DFT results

| Formula | System | Functional | Remark | Result |
|---|---|---|---|---|
| freestanding ZrO2 membrane with (110) faces and 8 cation layers, derived from the polar oIII polymorph (Pca2_1) | c-axis polarization, NH-for-O substitution on both sides of the slab (1 per side, cell area 37 Å²) | r2SCAN+rVV10 | not checked against measurements | average cation Bader charge in cation layer 1 from the surface (averaged over both surfaces) 2.57 e; average cation Bader charge in cation layer 2 from the surface (averaged over both surfaces) 2.65 e; average cation Bader charge in cation layer 3 from the surface (averaged over both surfaces) 2.68 e; average cation Bader charge in cation layer 4 from the surface (averaged over both surfaces) 2.68 e |
| slab model of the monoclinic Hf0.5Zr0.5O2 (100) surface (P21/c, free-standing, 8 cation layers) | Hf and Zr ordered on alternating planes, unpassivated | r2SCAN+rVV10 | not checked against measurements | average cation Bader charge in cation layer 1 from the surface (averaged over both surfaces) 2.57 e; average cation Bader charge in cation layer 2 from the surface (averaged over both surfaces) 2.65 e; average cation Bader charge in cation layer 3 from the surface (averaged over both surfaces) 2.66 e; average cation Bader charge in cation layer 4 from the surface (averaged over both surfaces) 2.66 e |
| slab model of the monoclinic HfO2 (111) surface (P21/c, free-standing, 5 cation layers) | -3% in-plane biaxial strain, unpassivated | r2SCAN+rVV10 | not checked against measurements | average cation Bader charge in cation layer 1 from the surface (averaged over both surfaces) 2.62 e; average cation Bader charge in cation layer 2 from the surface (averaged over both surfaces) 2.65 e; average cation Bader charge in cation layer 3 from the surface (averaged over both surfaces) 2.65 e |